Ga(NO2)(NO3)4 (I-4) was studied in r²SCAN+rVV10, where its minimum N–O interatomic distance equals 1.12 Å and its minimum Ga–O interatomic distance equals 1.88 Å. LiSr4Si4N8F (P4nc) was studied in DFT (r2SCAN), where its mean Bader effective charge Q$_{B}$ of Li equals 0.87 e, its mean Bader effective charge Q$_{B}$ of Sr equals 1.53 e, its mean Bader effective charge Q$_{B}$ of Si equals 3.19 e, its mean Bader effective charge Q$_{B}$ of N equals -2.36 e and its mean Bader effective charge Q$_{B}$ of F equals -0.88 e. HoSb (Fm-3m) was studied in r²SCAN+rVV10, where its shear modulus equals 43.5 GPa, its E-modulus equals 108 GPa, its Poisson coefficient equals 0.24, its theoretical density equals 8.26 g cm⁻³, its bulk modulus under hydrostatic loading equals 68.4 GPa and its A^U equals 1.2. Within DFT (r2SCAN), RhSc$_{3}$ (Pnma) is found to have a number of electrons in occupied 3d states per Sc atom of 1.8, an occupied Sc 3d band center relative to the Fermi level of -1.63 eV, a number of electrons in occupied 4d states per Rh atom of 8.4 and an occupied Rh 4d band center relative to the Fermi level of -3.05 eV. LaAu2In (P63/mmc) was studied in DFT (r2SCAN), where its number of electrons in occupied 5d states per La atom equals 2.2, its occupied La 5d band center relative to the Fermi level equals -2.79 eV, its number of electrons in occupied 4f states per La atom equals 0.2, its occupied La 4f band center relative to the Fermi level equals -2.34 eV, its number of electrons in occupied 5d states per Au atom equals 9.6 and its occupied Au 5d band center relative to the Fermi level equals -4.78 eV. Within r²SCAN+rVV10 shifted to the HSE06 gap, C13H15NO2 (P-1) is found to have a refractive index at 589 nm in a direction 35° from the b axis of 1.63, a refractive index at 589 nm at 55° to the c axis of 1.85 and an index of refraction at 589 nm along a principal axis tilted 31° from a of 2.02. Within r²SCAN+rVV10, AuSb2 (P-3m1) (remark: metallic, and in good metals electrons carry most of the heat) is found to have a Pugh's ratio B/G of 3.04, a longitudinal wave velocity of 3.29 km/s, a shear-wave speed c$_{s}$ of 1.57 km/s, an average speed of sound of 1.77 km/s, a Debye temperature θ$_{D}$ of 181 K and a minimum lattice contribution to the thermal conductivity of 0.42 W/m·K. Experimentally, AuSb2 (Pa-3) has a Debye temperature of 152 K (from 197Au recoil-free fraction, Mössbauer recoil-free fraction). Pd$_{4}$Mg$_{3}$Sc (P4/mmm) was studied in DFT (r2SCAN), where its density of states at the Fermi level equals 0.34 per eV per atom.